{"compound": "CsKCa2Sb2", "space_group": "P4mm", "method": "r²SCAN", "direction-averaged optical dielectric constant": 5.525, "directionally averaged long-wavelength refractive index": 2.351}